Computed values

compound  case  method  remark  result
amorphous In-Ga-Zn oxide (In:Ga:Zn = 5:1:6)  Zn atom (bonded to 5 O; to 4 O without the defect; 2.34 Å from the defect) at an O vacancy holding two H (charge +2; as one H on metal and a hydroxyl; the missing O was bonded to 1 In and 3 Zn; nearest metals Zn at 1.8 Å, In at 2.0 Å, Zn at 2.4 Å, Zn at 2.4 Å and In at 3.6 Å)  LAK on r2SCAN geometries  such values missed their lab check; a learned potential made the glass; includes a lasting rearrangement of the glass  C_Q (e²qQ/h) of ⁶⁷Zn 16.1 MHz
a-InGaZnO4 model prepared by cooling at 3 K/ps  Zn atom (bonded to 3 O; to 4 O without the defect; 1.93 Å from the defect) at an O vacancy (charge 0; the missing O was bonded to 2 Ga and 2 Zn; nearest metals Ga at 1.5 Å, Zn at 1.8 Å, Zn at 1.9 Å, Ga at 2.4 Å and Zn at 3.5 Å)  LAK on r2SCAN geometries  such values missed their lab check; a learned potential made the glass  C_Q (e²qQ/h) of ⁶⁷Zn 24.0 MHz
indium zinc oxide (amorphous, 1 In per 3 Zn)  Zn atom (bonded to 4 O; 3.73 Å from the defect) at an O vacancy (charge +2; the missing O was bonded to 1 In and 3 Zn; nearest metals In at 2.1 Å, Zn at 2.3 Å, Zn at 2.7 Å, Zn at 3.1 Å and Zn at 3.2 Å)  HSE06 on r2SCAN geometries  such values missed their lab check; a learned potential made the glass  C_Q (e²qQ/h) of ⁶⁷Zn 26.3 MHz
amorphous In-Ga-Zn oxide (In:Ga:Zn = 1:3:6)  Zn atom (bonded to 4 O; 3.01 Å from the defect) at interstitial H (charge -1; as H on metal; nearest metals Zn at 1.6 Å, Zn at 1.7 Å, Ga at 2.3 Å, Zn at 2.9 Å and Zn at 3.0 Å)  HSE06 on r2SCAN geometries  such values missed their lab check; a learned potential made the glass; usually not the lowest form at this charge  C_Q (e²qQ/h) of ⁶⁷Zn 19.8 MHz
indium zinc oxide (amorphous, 5 In per 1 Zn)  Zn atom (bonded to 4 O; 2.37 Å from the defect) at interstitial H (charge -1; as a hydroxyl; nearest metals Zn at 2.4 Å, Zn at 2.5 Å, In at 2.7 Å, In at 2.7 Å and In at 3.5 Å)  DFT-r2SCAN  such values missed their lab check; a learned potential made the glass; it may ionize in a larger cell; metals trap two of the electrons, and in HSE06 such forms are almost never as stable as charge +1; includes a lasting rearrangement of the glass  C_Q (e²qQ/h) of ⁶⁷Zn -15.1 MHz; asymmetry parameter η of the electric field gradient tensor 0.49
amorphous phase of In-Ga-Zn-O with 1:1:2 cation stoichiometry  Zn atom (bonded to 4 O; 3.43 Å from the defect) at an O vacancy holding one H (charge -1; as H on metal; the missing O was bonded to 2 Ga and 1 Zn; nearest metals In at 1.8 Å, Zn at 2.1 Å, Ga at 2.7 Å, In at 3.0 Å and Ga at 3.1 Å)  LAK on r2SCAN geometries  such values missed their lab check; a learned potential made the glass; it may ionize in a larger cell; metals trap two of the electrons, and in HSE06 such forms are almost never as stable as charge +1; the sign means little, as η is near 1  C_Q (e²qQ/h) of ⁶⁷Zn -16.1 MHz
amorphous phase of In-Ga-Zn-O with 1:3:2 cation stoichiometry  Zn atom (bonded to 4 O at 1.94 to 2.10 Å), defect-free, quenched sample 4  HSE06 on r2SCAN geometries  such values missed their lab check; a learned potential made the glass  C_Q (e²qQ/h) of ⁶⁷Zn 17.1 MHz
amorphous phase of In-Ga-Zn-O with 3:1:2 cation stoichiometry  Zn atom (bonded to 4 O at 1.92 to 2.05 Å), defect-free, quenched sample 6  HSE06 on r2SCAN geometries  such values missed their lab check; a learned potential made the glass  C_Q (e²qQ/h) of ⁶⁷Zn -18.2 MHz